crystal, symmetry, theory, remark, result
Sn7TeBr12, R-3, r2SCAN+rVV10, -, computed direct band gap 1.98 eV; bandgap calculated with spin–orbit coupling (SOC) 1.85 eV
La6Zn7, R-3m, r²SCAN, -, "ε′(633 nm) -16; optical dielectric constant (imaginary part, 633 nm) 24"
CuIrMg3PtY3, P-6, r²SCAN, -, hyperbolic spectral bandwidth Δ(ħω) 0.00 eV; average interband ε₂ between 800 and 2500 nm 42
BaGaIn2Mg, I-4m2, r²SCAN, -, "color coordinate L* 82; CIELAB a* (+ red, − green) 2; b* (CIELAB color) 1; C* 3"
LaMg2Sb2, P-3m1, r2SCAN+rVV10, -, Sb 5p electron count per atom (filled states) 4.5; occupied Sb 5p band centre relative to EF -3.42 eV
chinleite-(Nd) (NaNd(SO4)2·H2O), -, HSE, 4f levels left out, computed band gap 7.79 eV
Cs2Zr(BO3)2, R-3m, r2SCAN+rVV10 shifted to the HSE06 gap, -, long-wavelength limit of the optical refractive index n∞ 1.77; optical permittivity ε_opt 3.13; refractive index n (λ = 589 nm) 1.79; zero-frequency electronic birefringence Δn(0) 0.086; double refraction for 589 nm light 0.092; Abbe value 49
Cu5Zn3, P4/mmm, r²SCAN, -, hyperbolic spectral bandwidth Δ(ħω) 0.00 eV; average interband ε₂ between 800 and 2500 nm 9.3